Calculated properties

* corundum (Al$_{2}$O$_{3}$), H in an interstitial position (H$_{i}$), charge 0, spin 1/2, about S6 symmetry, nucleus: Al with 6 O at 1.89 to 1.97 Å and 1 H at 1.93 Å, 1.93 Å from the atom with the most spin, mean of 2 alike: DD-PBE0 on HSE06 geometries (remark: this charge is never the stable one; the isotropic part lacks core polarization) ²⁷Al isotropic hyperfine coupling constant -28.1 MHz, axial part b of the aluminum-27 hyperfine interaction (A∥ = A$_{iso}$ + 2b) 2.91 MHz
* 2H-AlN, N-H pair (N$_{i}$–H$_{i}$), charge -1, spin 1/2, about Cs symmetry, nucleus: Al with 4 N at 1.78 to 1.89 Å, 3.33 Å from the atom with the most spin: r2SCAN on HSE06 geometries (remark: this charge is never the stable one; the isotropic part lacks core polarization) ²⁷Al isotropic hyperfine coupling constant -4.81 MHz, axial part b of the aluminum-27 hyperfine interaction (A∥ = A$_{iso}$ + 2b) 1.98 MHz